Simulation summary

Crystal; Case; Functional; Remark; Activation barrier from the adsorbed state [eV]; TS energy vs. separated reactants [eV]; Reverse barrier height with respect to the products in their adsorbed state [eV]; Overall energy barrier including desorption (largest rise from any state to a later one) [eV]
α-cristobalite SiO2(101) with 4.9 single silanols per nm²; "reaction O-Hf(NEtMe)3* + iPrOH → O-Hf(NEtMe)2(OiPr)* + HNEtMe (co-reactant's ligand exchange; following O-H* + Hf(NEtMe)4 → O-Hf(NEtMe)3* + HNEtMe; the grafted Hf is bonded to one O and one OH of the surface), 1.63 nm² cell"; rev-vdW-DF2//r²SCAN+rVV10; "r2SCAN+rVV10 missed its lab check on barriers; the saddle covers only part of the step"; 0.34; -0.63; 0.36; 0.49